{"formula": "ordered Mg0.5Zn0.5O", "sg": "Pmma, No. 51", "case": "substitutional boron on the zinc site (site 1 of 2), sublattice concentration 1/8", "xc": "optB86b-vdW", "remark": "doubtful: it includes the strain energy of another functional's geometry", "substitutional energy [eV]": 2.3}
{"formula": "Cd₄HgS₃Te₂(010) surface", "sg": "Cm", "case": "6.5 Å film", "xc": "HSE06", "average nearest-neighbor distance [Å]": 2.555, "vertical distance between the film's topmost and bottommost nuclei [Å]": 5.063, "minimum atomic pair distance r_min [Å]": 2.467}
{"formula": "Ti₂SnN", "sg": "P6₃/mmc", "case": "Pb_Sn defect, 1 in 8", "xc": "PBEsol", "N(E) within ~0.4 eV of E_F [states/eV per atom]": 0.639}
{"formula": "BaSrTiRuO₆", "sg": "F-43m", "xc": "HSE03", "magnetic moment [μ_B/atom]": 0.2}
{"formula": "Zr₂ZnIn(100) surface", "sg": "I4/mmm", "case": "8.7 Å film", "xc": "PBEsol", "surface energy σ [J/m²]": 1.6}
{"formula": "HfPtPd2", "sg": "I4/mmm", "case": "(100) surface, 5.9 Å film", "xc": "rev-vdW-DF2", "work function [eV]": 4.6}
{"formula": "MnBi₂Se₄", "sg": "I4₁/amd", "case": "neutral Hᵢ defect, 28-atom cell, from the pure elements", "xc": "LDA", "remark": "doubtful: it includes the strain energy of another functional's geometry", "defect formation enthalpy ΔH_f [eV]": 0.5}
{"formula": "Mg₃Ru₃Ga₂B", "sg": "P-62m", "case": "neutral B_Ru defect, 27-atom cell", "xc": "r2SCAN", "N(E) within ~0.4 eV of E_F [states/eV per atom]": 0.324}
{"formula": "SrPb₂Te₃", "sg": "P-3m1", "xc": "PBEsol", "effective mass of electrons [mₑ]": 0.16}
{"formula": "Ag₄In", "sg": "I4/m", "xc": "vdW-DF2", "ΔE_f [eV per atom]": 0.0}
{"formula": "Mg₅In₂Ga", "sg": "C2/m", "case": "neutral V_Mg defect (next to 4 Ga and 8 Mg), 32-atom cell, from the pure elements", "xc": "r2SCAN", "remark": "doubtful", "defect formation enthalpy ΔH_f [eV]": 0.4}
{"formula": "YCuP(11-20) surface", "sg": "P-6m2", "case": "5.8 Å film", "xc": "v2-sregTM", "N(E) within ~0.2 eV of E_F [states/eV per atom]": 0.500}
{"formula": "Pd₅Sn(110) surface", "sg": "Cmme", "case": "6.8 Å film", "xc": "r2SCAN", "average nearest-neighbor distance [Å]": 2.755, "vertical distance between the film's topmost and bottommost nuclei [Å]": 4.544, "minimum atomic pair distance r_min [Å]": 2.730}
{"formula": "Ba3W2O9", "sg": "R-3c", "case": "Re substituting for W, 1 in 4", "xc": "r2SCAN", "net magnetic moment of the simulation cell (spin only) [Bohr magnetons]": 1}
{"formula": "Hf₄AlP(100) surface", "sg": "I422", "case": "16.3 Å film", "xc": "HSE06", "work function [eV]": 3.1}
{"formula": "RbCuCl3", "sg": "I4/mmm", "case": "neutral Cl vacancy (6-fold site), 40-atom cell", "xc": "r2SCAN", "net magnetic moment of the simulation cell (spin only) [Bohr magnetons]": 1, "maximum site-projected spin moment [Bohr magnetons]": 0.410}
{"formula": "LaY2Fe4Ni5", "sg": "C2", "xc": "r2SCAN", "ΔE_f [eV per atom]": -0.1}
{"formula": "YB₄(101) surface", "sg": "P4/mbm", "case": "5.2 Å film", "xc": "HSE12s", "N(E) within ~0.2 eV of E_F [states/eV per atom]": 0.260}
{"formula": "Sn₂Ge₃", "sg": "C2/m", "case": "In_Ge defect (site 2 of 3), 1 in 18", "xc": "LDA", "N(E) within ~0.4 eV of E_F [states/eV per atom]": 0.153}
{"formula": "Ge₂AlTaO₆", "case": "Cu_Ge defect in a sheet, 1 in 6", "xc": "LDA", "work function [eV]": 6.0}
{"formula": "Ta2VNi6Zn3", "sg": "Cmmm", "xc": "PBEsol", "N(E) within ~0.4 eV of E_F [states/eV per atom]": 0.617, "polycrystalline shear modulus in the Voigt-Reuss-Hill approximation [GPa]": 76.91, "Young's modulus E in the Hill approximation [GPa]": 203.9, "highest zone-center phonon frequency of the computed cell [cm-1]": 270.1, "excess enthalpy over a mechanical mixture of P4/mmm VNi₂Zn and P4/mmm TaNi₂Zn [meV/atom]": -6.142, "Poisson's ratio (Voigt–Reuss–Hill average)": 0.326}
{"formula": "NaSe", "sg": "P63/mmc", "case": "(11-20) surface, 4.7 Å film", "xc": "PBEsol", "surface energy σ [J/m²]": 0.3}
{"formula": "Li₅NBr₂(010) surface", "sg": "Immm", "case": "6.0 Å film", "xc": "optB88-vdW", "remark": "doubtful: it includes the strain energy of another functional's geometry", "surface energy σ [J/m²]": 0.5}
{"formula": "CaPb4S5", "sg": "I4/m", "case": "Ga substituting for Pb, 1 in 12", "xc": "AM05", "remark": "doubtful: it includes the strain energy of another functional's geometry", "substitutional energy [eV]": 1.0}